Compound & Case & Functional & Remark & Result \\
\hline
N at the Σ13(510)[001] symmetric tilt GB in bcc Mo & interstitial, 3.95 solute atoms per nm² & PBEsol + Landauer transport & the same calculation in r2SCAN missed its lab check on pure metals' clean boundaries; may not be converged & additional specific resistance due to the solute 0.292 fΩ m²; specific resistance (resistance × area) 0.852 fΩ m²; mean reflection coefficient for electrons 52.0 %; G/A (Landauer) 0.6104 ×10¹⁵ S/m² \\
P solute at the fcc Cu Σ3 (112)[1$\bar{1}$0] STGB & substituting for Cu, 1.6 solute atoms per nm² & PBEsol + Landauer transport & the same calculation in r2SCAN missed its lab check on pure metals' clean boundaries; may not be converged & additional specific resistance due to the solute 0.158 fΩ m²; specific resistance (resistance × area) 0.262 fΩ m²; mean reflection coefficient for electrons 22.8 %; G/A (Landauer) 0.8704 ×10¹⁵ S/m² \\
O at the asymmetric 86° grain boundary (8 -9 1 5)/(4 -3 -1 -15) in hcp Ru & lowest arrangement found, 1.93 solute atoms per nm² & PBEsol + Landauer transport & the same calculation in r2SCAN missed its lab check on pure metals' clean boundaries; the solute changed the boundary's structure & additional specific resistance due to the solute 0.021 fΩ m²; specific resistance (resistance × area) 0.836 fΩ m²; mean reflection coefficient for electrons arriving from the (8 $\bar{9}$ 1 5) grain 54.8 %; mean reflection coefficient for electrons arriving from the (4 $\bar{3}$ $\bar{1}$ $\bar{1}$5) grain 60.6 %; G/A (Landauer) 0.6901 ×10¹⁵ S/m² \\